Y3RhSi3 [C2/m] / DFT (r2SCAN) / resistivity times mean free path along worst axis 38.1 ×10⁻¹⁶ Ω m²